Calculated properties

crystal	space group	system	method	result
Mg₄NaP₃	R3̄m, rhombohedral	nitrogen in an interstitial position	r²SCAN	N binding energy (one added atom) -0.78 eV; relaxation volume Ω_rel of an interstitial nitrogen atom 6.6 Å3; net cell magnetic moment change ΔM for one added N atom 1 Bohr magnetons
ErScIn6	P4/mmm	-	r²SCAN+rVV10	G-modulus 29 GPa; Young's modulus (Y) 76 GPa
ordered CdSn₀.₅Ge₀.₃₇₅Si₀.₁₂₅P₂	I4̄, tetragonal	-	r²SCANh	magnetic moment per atom 0.00 Bohr magnetons per atom
ordered GeTe₀.₅Se₀.₅	R3̄m, rhombohedral	neutral missing tellurium atom	r²SCAN	M_tot(with vacancy) − M_tot(pristine) 0.00 Bohr magnetons